Computed values

Crystal, Symmetry, System, Functional, Remark, Result
spinel nickel cobalt sulphide(111), -, "outermost layer a half layer of Co, subsurface S", r²SCAN, -, work function Φ 5.48 eV
2H-WSe2, P63/mmc, interstitial P, HSE06, -, trap level Et − Ev (0/-1) 0.42 eV; trap depth Ec − Et (0/-1) 1.10 eV
Nb3Cr3N, Fd-3m, "neutral nitrogen vacancy, N-rich chemical potentials", r²SCAN, -, E_form 3.74 eV
TlPt2Se3, P-3m1, arsenic dopant on a selenium site, r2SCAN with HSE06 band edges, -, ZPL of the conduction-band-to-defect transition (initial charge state 0) 0.76 eV; Franck–Condon shift for electron capture at charge 0 0.10 eV; avg. phonon energy (e⁻ capture at q = 0) 20 meV; lower limit on the Huang–Rhys factor for electron capture by a center of charge 0 5.1; classical nonradiative multiphonon (NMP) barrier for electron capture in charge state 0 1.10 eV; emission peak energy for radiative electron capture in charge state 0 0.66 eV
Ba4WN4Cl2(001), P21/m, "outermost layer Ba, subsurface Cl, from the bulk band edges", r2SCAN+rVV10, -, CBM depth below vacuum 0.35 eV
YH3 (yttrium(III) hydride), P63cm, "(11-20) surface, outermost layer a half layer of H, subsurface 3 H, from the bulk band edges", r²SCAN, -, ionisation energy 4.48 eV
HfO2 (hafnium(IV) oxide), Pca21, "palladium at an interstitial site, in the growth limit that most favours this defect", r2SCAN with HSE06 band edges, further charges may be stable, midgap formation energy 5.48 eV
BaZnSnS4, Fdd2, "zinc vacancy, Wyckoff position 16b at (0.07, 0.13, 0.21), most favourable chemical potential limit for the defect", r2SCAN+rVV10 with HSE06 band edges, further charges may be stable, "E_f(q = +2, EF = E_VBM) 0.32 eV; E_f(q = 0, EF = E_VBM) 2.01 eV; E_f(q = -1, EF = E_VBM) 3.21 eV; E_f(q = -2, EF = E_VBM) 4.87 eV"